First-principles data

hexagonal H3LaO3 | MACE-MPA-0 (machine-learned potential) | formation energy per atom -2.11 eV/atom [experiment: formation enthalpy -1410 kJ/mol (298.15 K)]
WRuIrCo (Pmmm), +0.75% uniaxial strain along [100] | MACE-MPA-0 (machine-learned potential) | average volume per atom 13.7 Å³ per atom
MnFe2Pt2Ni7 (Pmmm), +2% uniaxial strain along [001] | DFT-PBE | cell parameter a 3.621 angstrom | b lattice parameter 3.638 angstrom | unit-cell parameter c 11.11 angstrom | crystallographic density Dx 10.98 g/cm3 | mean nearest-neighbour distance 2.541 angstrom | shortest Ni–neighbor distance in the first coordination shell 2.516 angstrom
ordered Hf0.75Zr0.25O2 (Amm2, orthorhombic), -2.4% strain applied along the [010] axis | DFT (r2SCAN) | calculated band gap 4.91 eV
GaO6Sc3 (R3, rhombohedral) | DFT-PBEsol | hole eff. mass (directional harmonic avg.) 1.305 mₑ
CHfWZr (P-6m2, hexagonal), -1% strain applied along the [0001] axis | TPSS | calculated band gap 0.00 eV
ordered Sn0.75Si0.25O2 (P2, monoclinic) | DFT-PBE | electron effective mass 0.20 mₑ
silicon carbide (Iba2, orthorhombic) | rSCAN | calculated direct gap Eg,dir 2.165 eV [experiment: SiC (cubic, F-43m): smallest direct gap 6.0 eV (300 K)]
AlCu2O4Sc (P2/m, monoclinic) | MACE-MPA-0 (machine-learned potential) (remark: without LO-TO splitting) | top zone-centre optical mode 691 cm-1
In3GaYN5 (R3m) | BLYP | hole eff. mass (directional harmonic avg.) 0.419 mₑ
Nb2S5 (Pbam, orthorhombic) | DFT (LDA) (remark: doubtful: it includes the strain energy of another functional's geometry) | formation energy per atom -0.69 eV/atom
ordered Sc0.5Al0.5N (P3m1, trigonal) | WC | average volume per atom 12.3 Å³ per atom